{"compound": "In2Ga2SeTe3", "space_group": "Fmm2", "system": "(100) in-plane biaxial strain of +1.5%", "method": "DFT-HSE06", "calculated smallest direct gap [eV]": 1.003}
{"compound": "BiS2", "space_group": "C2/m", "method": "HSE06@PBE", "calculated smallest direct gap [eV]": 1.862}
{"compound": "Pb2ZrHfO6", "space_group": "P4mm", "method": "mBJ", "calculated smallest direct gap [eV]": 3.726}
{"compound": "Hg2Cd4Se3Te3", "space_group": "P3m1", "method": "DFT-HSE06", "calculated smallest direct gap [eV]": 0.190}